the oxygen–ruthenium neutral-atom pair in isolation (lowest electronic state found, relative to the separate atoms) was studied in scalar-relativistic MP2 (remark: not checked against measurements), where its interaction energy at a separation of 1.3 Å equals -0.296 eV, its interaction energy at a separation of 1.4 Å equals -3.378 eV and its interaction energy at a separation of 1.5 Å equals -4.755 eV. the zinc–mercury neutral-atom pair in isolation (lowest electronic state found, relative to the separate atoms) was studied in scalar-relativistic r2SCAN (remark: not checked against measurements), where its interaction energy at a separation of 2.4 Å equals 0.344 eV, its interaction energy at a separation of 2.6 Å equals 0.070 eV and its interaction energy at a separation of 2.8 Å equals -0.036 eV. the sodium–zinc neutral-atom pair in isolation (lowest electronic state found, relative to the separate atoms) was studied in scalar-relativistic Hartree-Fock (remark: not checked against measurements), where its interaction energy at a separation of 1 Å equals 54.95 eV, its interaction energy at a separation of 1.1 Å equals 35.02 eV, its interaction energy at a separation of 1.2 Å equals 23.21 eV, its interaction energy at a separation of 1.3 Å equals 16.04 eV, its interaction energy at a separation of 1.4 Å equals 11.53 eV and its interaction energy at a separation of 1.5 Å equals 8.572 eV. Within scalar-relativistic ωB97M-V, the indium–hafnium neutral-atom pair in isolation (lowest electronic state found, relative to the separate atoms) (remark: not checked against measurements) is found to have an interaction energy at a separation of 0.9 Å of 419.7 eV and an interaction energy at a separation of 1 Å of 263.4 eV. Within scalar-relativistic ωB97M-V, the phosphorus–rhenium neutral-atom pair in isolation (lowest electronic state found, relative to the separate atoms) (remark: not checked against measurements; lacks spin-orbit coupling, which matters here) is found to have an interaction energy at a separation of 0.9 Å of 194.7 eV, an interaction energy at a separation of 1 Å of 121.0 eV, an interaction energy at a separation of 1.1 Å of 76.08 eV, an interaction energy at a separation of 1.2 Å of 48.46 eV, an interaction energy at a separation of 1.3 Å of 30.11 eV and an interaction energy at a separation of 1.4 Å of 17.42 eV. the magnesium–gold neutral-atom pair in isolation (lowest electronic state found, relative to the separate atoms) was studied in scalar-relativistic ωB97M-V (remark: not checked against measurements), where its interaction energy at a separation of 1.2 Å equals 48.98 eV, its interaction energy at a separation of 1.3 Å equals 31.56 eV, its interaction energy at a separation of 1.4 Å equals 20.30 eV, its interaction energy at a separation of 1.5 Å equals 12.92 eV, its interaction energy at a separation of 1.6 Å equals 8.019 eV and its interaction energy at a separation of 1.8 Å equals 2.511 eV. Within scalar-relativistic LDA, the aluminum–lanthanum neutral-atom pair in isolation (lowest electronic state found, relative to the separate atoms) (remark: not checked against measurements) is found to have an interaction energy at a separation of 2 Å of 0.705 eV, an interaction energy at a separation of 2.2 Å of -0.989 eV and an interaction energy at a separation of 2.4 Å of -1.735 eV. the neon–aluminum neutral-atom pair in isolation (lowest electronic state found, relative to the separate atoms) was studied in scalar-relativistic ωB97M-V (remark: not checked against measurements), where its interaction energy at a separation of 0.9 Å equals 52.13 eV, its interaction energy at a separation of 1 Å equals 31.13 eV, its interaction energy at a separation of 1.1 Å equals 18.96 eV, its interaction energy at a separation of 1.2 Å equals 11.84 eV, its interaction energy at a separation of 1.3 Å equals 7.621 eV and its interaction energy at a separation of 1.4 Å equals 5.072 eV. Within scalar-relativistic CCSD(T), an isolated pair of neutral Sc and Au atoms (lowest electronic state found, relative to the separate atoms) (remark: not checked against measurements) is found to have an interaction energy at a separation of 1.6 Å of 10.31 eV, an interaction energy at a separation of 1.8 Å of 2.776 eV, an interaction energy at a separation of 2 Å of -0.544 eV and an interaction energy at a separation of 2.2 Å of -1.908 eV. the silicon–yttrium neutral-atom pair in isolation (lowest electronic state found, relative to the separate atoms) was studied in scalar-relativistic Hartree-Fock (remark: not checked against measurements), where its interaction energy at a separation of 0.5 Å equals 1108.6 eV, its interaction energy at a separation of 0.6 Å equals 623.3 eV, its interaction energy at a separation of 0.7 Å equals 381.8 eV, its interaction energy at a separation of 0.8 Å equals 251.1 eV, its interaction energy at a separation of 0.9 Å equals 171.8 eV and its interaction energy at a separation of 1 Å equals 117.5 eV. the indium–mercury neutral-atom pair in isolation (lowest electronic state found, relative to the separate atoms) was studied in scalar-relativistic LDA (remark: not checked against measurements), where its interaction energy at a separation of 0.4 Å equals 8541.1 eV, its interaction energy at a separation of 0.45 Å equals 5959.4 eV, its interaction energy at a separation of 0.5 Å equals 4303.2 eV, its interaction energy at a separation of 0.6 Å equals 2406.2 eV, its interaction energy at a separation of 0.7 Å equals 1390.3 eV and its interaction energy at a separation of 0.8 Å equals 826.1 eV. the aluminum–barium neutral-atom pair in isolation (lowest electronic state found, relative to the separate atoms) was studied in scalar-relativistic CCSD(T) (remark: not checked against measurements), where its interaction energy at a separation of 0.8 Å equals 305.0 eV, its interaction energy at a separation of 0.9 Å equals 202.0 eV, its interaction energy at a separation of 1 Å equals 140.7 eV, its interaction energy at a separation of 1.1 Å equals 101.0 eV, its interaction energy at a separation of 1.2 Å equals 72.93 eV and its interaction energy at a separation of 1.3 Å equals 51.91 eV.